{"formula": "trigonal La2S2Te", "sg": "P-3m1", "xc": "optB88-vdW", "atomic volume [Å^3/atom]": 30.7}
{"formula": "tetragonal CaZnGa2Al", "sg": "I-4m2", "xc": "PET-OMAD-S (machine-learned potential)", "formation energy from the elements [eV/atom]": -0.39}